compound	space group	system	theory	remark	result	experimental value
Sn4S2SeTe	P4mm	-	HSE06	doubtful: it includes the strain energy of another functional's geometry	ΔHf -0.3 eV per atom	-
Mg2Si	Fm-3m	-	PBEsol+D3(BJ)	-	calculated energy band gap 0.2 eV	band gap = 0.77 eV (antifluorite, 0 K, indirect)
Sb₂Sc₃Se	Immm, #71	-	HSE06	-	ΔHf -1.3 eV per atom	-
BaCaCuAg	Amm2	-	vdW-DF2	-	DOS within ~0.2 eV of EF 0.664 states/eV per atom; ⟨vF⟩ 4.090 10⁵ m/s	-
CdMgSSe	P3m1, #156	+2% biaxial strain parallel to (0001)	r2SCAN	-	static dielectric constant 8	-
BeSb₂Sr₂	Cmc2₁, #36	-	r2SCAN	-	mean atomic volume 32 Å^3/atom	-
CdSSe₂Zn₂	I-4m2, #119	-	PBEsol	-	incompressibility 65 GPa	-
BeZnSe2	P-4m2	-	DD-r²SCANH	-	calculated energy band gap 3.9 eV	-
Ra2BaSr3Se6	Cm	-	PBEsol	doubtful: it relaxed to a cell whose proportions differ from the given one's by over 8%	hole eff. mass (directional harmonic avg.) 0.427 m₀; VRH shear modulus G 24.16 GPa; Young's modulus E in the Hill approximation 60.64 GPa; ω_max(Γ) of the simulation cell 170.0 cm⁻¹; formation energy referenced to the P-3m1 phases of RaSr₂Se₃ and RaBa₂Se₃ 5.013 meV atom⁻¹; Poisson's ratio (Hill) 0.255	-
HgSe₃TeZn₃	Pm, #6	-	PBEsol	doubtful	hole eff. mass (directional harmonic avg.) 0.117 m₀	-
Fe₇MnN₂	I4/mmm, #139	-	PBEsol	doubtful	Poisson's ratio (Hill) 0.261; longitudinal wave velocity of the polycrystalline aggregate 6.516 km/s; polycrystalline transverse sound velocity 3.704 km/s; Debye temperature ΘD from the average sound velocity 567.1 K	-
PbGe7	I-42m	-	PBEsol	-	mean atomic volume 25 Å^3/atom	-
AgCo₂Zr₂	Immm, #71	+0.75% biaxial strain parallel to (001)	EAM (force field)	doubtful: it relaxed to a cell whose proportions differ from the given one's by over 8%	mean atomic volume 17 Å^3/atom	-
Li₃P₂Y	P-3m1, #164	-	PET-OMAD-S (machine-learned potential)	-	lowest q = 0 optical phonon frequency ν_opt (minus sign if imaginary) 169.4 cm⁻¹	-
Hf₃N₄Sc₂	P-3m1, #164	-	r2SCAN	doubtful: the k-mesh, or the interpolation on it, may be too coarse	DOS within ~0.2 eV of EF 0.278 states/eV per atom	-
CdSeSnTe₃Tl₂	Cm, #8	-	PBEsol	-	mean atomic volume 29 Å^3/atom	-